Simulation summary

Calculations on AlB4N5 (space group I-4) ((001) biaxial strain, ε = +4.5%) with r²SCAN (remark: without LO-TO splitting) yield a highest zone-center phonon of 985 cm-1.

Calculations on Ca4RbKCs2Sb4 (space group I4mm) with SCAN (remark: doubtful) yield a hole mass (harmonic mean over directions) of 2.949 m_e.

Calculations on gold copper tin antimonide (Au2Cu2SnSb) (space group I4mm) ((001) biaxial strain, ε = +1%) with PBEsol yield a volume of 18.2 Å³/atom.

With PET-OMat-S (machine-learned potential), we obtain for Co2PdPt5 intermetallic (space group I4/mmm) a volume of 14.6 Å³/atom.

With HISS, we obtain for Sc2PbGeO6 (space group R3) (at the lattice parameters of PbSc2SnO6) a calculated band gap of 4.01 eV.

With r²SCAN, we obtain for CsGeSbBr6 (space group P312) a lattice constant a of 7.226 Å, a lattice constant c of 8.256 Å, a density of 3.588 g/cm³ and a mean distance to the nearest neighbour of 2.911 Å.

With r²SCAN, we obtain for GaAl3S4Te2 (space group Cm) a mean electronic relative permittivity of 5.283 and a long-wavelength refractive index (mean over directions) of 2.298.

Calculations on Nb2VMo (space group F-43m) with RPA@r2SCAN yield a formation energy of -0.02 eV/atom.

With LDA, we obtain for Mg2Zn3Se4Te (space group R3m) (-3.6% uniaxial strain along [1-100], other dimensions held) a calculated smallest direct gap of 0.279 eV.

With PBEsol, we obtain for Au5Cu intermetallic (space group P-3m1) a resistivity from phonons at 300 K (in the basal plane) of 2.695 μΩ cm, a resistivity from phonons at 300 K (along c) of 3.391 μΩ cm, an electron-phonon coupling constant λ of 0.183 and an electrons' mean free path at 300 K of 30.73 nm.

Calculations on Al3GaN3As (space group Pm) (uniaxial strain ε = -0.8% along [100]) with PBEsol yield a density of states within about 0.2 eV of the Fermi level of 0.073 states/eV per atom, an energy relative to the unstrained cell of 0.604 meV/atom and a uniaxial stress, positive in tension of -1.800 GPa.

With r²SCAN, we obtain for NiAs-type AlP (space group P63/mmc) a volume of 16.0 Å³/atom.